DFT results

compound & symmetry & case & theory & result \\
\hline
HfTiMo2Si4 & C2/m & - & DFT-r2SCAN & lattice constant a 12.73 Å; b lattice parameter 4.074 Å; lattice parameter c 4.761 Å; volumetric mass density 7.197 g/cc; average distance from each atom to its closest neighbor 2.530 Å; conventional unit cell angle β 97.57 ° \\
BiSb3Se2Te4 & P1 & neutral Te vacancy (site 1 of 4), 30-atom cell, from the pure elements & PET-OMat-S+D3(BJ) (machine-learned potential) & E_f 1.61 eV \\